compound & space group & case & method & calculated energy gap [eV] \\
\hline
Al$_5$CoTi$_2$ & C2/m & - & HSE06 hybrid DFT & 0.0 \\
Ba$_2$Se$_2$Te & I4/mmm & - & HSE06 hybrid DFT & 2.0 \\
Al$_4$Cr$_3$Mn$_4$Mo$_4$W & P$\bar{4}$3m & - & AM05 & 0.0 \\
AuPd4 & I4/mmm & - & DFT (PBEsol) & 0.0 \\
FeO$_4$Sb & I4$_1$md & non-spin-polarized & HSE06 hybrid DFT & 0.0 \\
Br$_6$RbV & F$\bar{4}$3m & ε_[001] = +1.5%, uniaxial & mTASK & 1.0 \\
B$_3$Ca$_5$FO$_9$ & Cm & [100]–[010] shear strain: +6.75% & HSE06 hybrid DFT & 6.1 \\
Nb4W2CoAl & R-3m & - & HSE06 hybrid DFT & 0.0 \\
C2N2Te3 & Pnma & - & PBE0 & 3.0 \\
Pt$_3$VZn$_2$ & P4/mmm & - & WC & 0.0 \\
CuMo$_6$Ti$_5$ & Immm & - & HSE06 hybrid DFT & 0.0 \\
InLa$_2$O$_6$Sc & P2$_1$/c & 6 GPa & evGW0@r²SCAN & 6.3 \\
AlCoPtRh & Pmmm & parallel magnetic moments & HSE06 hybrid DFT & 0.0 \\
PtZn$_7$ & Fm$\bar{3}$m & - & DFT-LDA & 0.0 \\
Bi$_2$GeSb$_2$Se$_7$ & P$\bar{3}$m1 & - & HSE06 hybrid DFT & 0.6 \\
Ge$_3$Se$_2$Te & P3m1 & - & optB88-vdW & 0.7 \\